First-principles data

CH3CH(CH3)OH on Ru(0001) precovered with C8H12 (1,5-cyclooctadiene) at 1.3 per nm² (1.59 nm² cell, cod: 1,5-cyclooctadiene) was studied in rev-vdW-DF2 (remark: this method missed its lab check on clean surfaces), where its chemisorption or physisorption energy (negative if bound) equals -0.78 eV.
Within rev-vdW-DF2, CH3CH(CH3)OH on the (110) surface of molybdenum precovered with 10.7 CO species per nm² (1.12 nm² cell) (remark: this method missed its lab check on clean surfaces) is found to have a chemisorption or physisorption energy (negative if bound) of -0.25 eV.
Ir(hfac)(CO)2 adsorbed on Ir(211) precovered with 1.1 hfac per nm² (1.82 nm² cell, hfac: hexafluoroacetylacetonate) was studied in RPBE//rev-vdW-DF2 (remark: the same calculation in rev-vdW-DF2 missed its lab check on clean surfaces), where its chemisorption or physisorption energy (negative if bound) equals -0.91 eV.
Within r2SCAN+rVV10, CF4 adsorbate on a clean InP(110) substrate (coverage 0.68 per nm², intact) (remark: this method missed its lab check) is found to have an E_slab+ads − E_slab − E_ads,free of -0.25 eV.
Si2H6 on the OH/H-terminated Si0.5Ge0.5(100) surface (OH on each dimer's Si, H on its Ge, on alternate sides of the row) (coverage 0.82 per nm², intact) was studied in ωB97M-V//r2SCAN+rVV10 (remark: not checked against measurements; one random arrangement of the alloy; at best metastable, as a reacted form is lower in r2SCAN+rVV10), where its E_slab+ads − E_slab − E_ads,free equals -0.57 eV.
HF* on F-precovered Rh(111), 9.9 F nm⁻² (1.01 nm² cell) was studied in r2SCAN+rVV10//rev-vdW-DF2 (remark: the same calculation in rev-vdW-DF2 missed its lab check on clean surfaces; an adsorbed state may be short-lived; the slab's lower magnetic state isn't used), where its chemisorption or physisorption energy (negative if bound) equals -0.92 eV.
Within r2SCAN+rVV10, GaMe3 adsorbed on amorphous Ta2O5 with 4.7 OH per nm² (coverage 0.79 per nm², intact) (remark: not checked against measurements; one small patch, and a learned potential made the glass; the surface is metastable, as it has a lower form) is found to have an E_slab+ads − E_slab − E_ads,free of -1.20 eV.
Within rev-vdW-DF2, CH3C(O)CHCCH2/RuAl(110) with mixed Al/Ru termination (remark: this method missed its lab check) is found to have a chemisorption or physisorption energy (negative if bound) of -3.30 eV and a formation energy referenced to gas-phase CH4, H2O and H2 of 3.97 eV.
BF3* on β-Ga2O3(010) fluorinated with 2.9 on-top and 8.7 bridging F per nm² (coverage 0.73 per nm², intact) was studied in ωB97M-V//r2SCAN+rVV10 (remark: not checked against measurements; the surface is metastable, as it has a lower form), where its E_slab+ads − E_slab − E_ads,free equals -1.16 eV.
Within RPBE//rev-vdW-DF2, SiH3CH3* on acac-precovered NiSi(111) (mixed Ni–Si termination, 1.9 acac ligands/nm²) (1.54 nm² cell, acac: acetylacetonate) (remark: the same calculation in rev-vdW-DF2 missed its lab check on clean surfaces) is found to have a chemisorption or physisorption energy (negative if bound) of 0.31 eV.
SiHCl3 adsorbed on Si-terminated PtSi(011) (axes b < a < c) precovered with 3.8 CH3 per nm² (1.58 nm² cell) was studied in RPBE//rev-vdW-DF2 (remark: the same calculation in rev-vdW-DF2 missed its lab check on clean surfaces), where its chemisorption or physisorption energy (negative if bound) equals 0.25 eV and its adsorption energy difference from the bare surface (positive if weaker) equals 0.02 eV.
Within HSE06-D3//r2SCAN+rVV10, SiH2(NEt2)2 adsorbed on Ge(100)-(2×1), with one Cl on each dimer atom (coverage 0.39 per nm², intact) (remark: not checked against measurements) is found to have an E_slab+ads − E_slab − E_ads,free of -0.53 eV.